[PBE+D3(BJ)] willemite-II Si3N4, neutral vacancy on the N sublattice, supercell of 28 atoms, under silicon-rich conditions (remark: doubtful: it includes the strain energy of another functional's geometry): formation energy E_f = 3.5 eV
[r2SCAN meta-GGA] sulvanite-type Cu3TaS4 [P-43m, no. 215], neutral antisite Cu on the Ta sublattice, relative to the pure elements, supercell of 32 atoms (remark: doubtful: it includes the strain energy of another functional's geometry): formation energy E_f = 5.1 eV
[DFT (PBEsol)] WTiSiGe [Pmm2], neutral Ge-on-W antisite, 32-atom cell, from the pure elements: formation energy E_f = 0.8 eV
[DFT (PBE)] Hf2TiS6, neutral vacancy on the Hf sublattice in a sheet, relative to the pure elements, supercell of 36 atoms (remark: doubtful: it includes the strain energy of another functional's geometry): formation energy E_f = 8.8 eV
[SevenNet-0 (machine-learned potential)] InAlO3 [R32, no. 155], neutral vacancy on the In sublattice, relative to the pure elements, supercell of 40 atoms: formation energy E_f = 6.6 eV
[LAK] SnGeO4 [Cmmm], neutral O vacancy (next to 2 Ge and 1 Sn), 24-atom cell, from the pure elements (remark: doubtful: it includes the strain energy of another functional's geometry): formation energy E_f = 4.6 eV
[r²SCAN+D3(BJ)] Ga4Se3S [P3m1], neutral S-on-Se antisite (site 4 of 6), 48-atom cell, from the pure elements: formation energy E_f = -0.3 eV
[DFT-LDA] ordered In0.5Ga0.5Se, neutral vacancy on the Ga sublattice in a sheet, relative to the pure elements, supercell of 48 atoms (remark: doubtful: it includes the strain energy of another functional's geometry): formation energy E_f = 2.5 eV
[SevenNet-0 (machine-learned potential)] NbTi3O8 [P2/m, no. 10], neutral vacancy on the O sublattice (site 3 of 4), relative to the pure elements, supercell of 24 atoms: formation energy E_f = 4.9 eV
[vdW-DF] Ge5SiN8 [F-43m], neutral Si-on-Ge antisite (4-fold site), 28-atom cell, from the pure elements (remark: doubtful: it includes the strain energy of another functional's geometry): formation energy E_f = -2.3 eV
[MACE-MPA-0 (machine-learned potential)] L10 MnGa [P4/mmm], neutral Mn vacancy, 32-atom cell, Ga-rich: formation energy E_f = 0.2 eV
[r2SCAN meta-GGA] TaSiC2 [P63mc], neutral Si-on-Ta antisite, 32-atom cell, from the pure elements (remark: doubtful: it includes the strain energy of another functional's geometry): formation energy E_f = -0.1 eV